At the PBEsol level, Sr substituting for Th (8-fold site) in Th5Bi3 (space group P63/mcm) (1 in 20) shows a substitutional energy of 0.15 eV.

According to PBEsol, triclinic ordered Sn0.5Ge0.25Si0.25O2 (space group P-1) has a CBM effective mass of 0.24 m0.

At the PBE level, the rhombohedral Mo2WNb2 (0001) surface (space group R-3m) (4.6 Å film) shows a work function Φ of 3.67 eV.

According to PBE+rVV10L, a free-standing 2D crystal of monoclinic ordered TiS1.5Se0.5 (space group Cm) (2 layers) (remark: doubtful) has an ionization potential of 6.08 eV.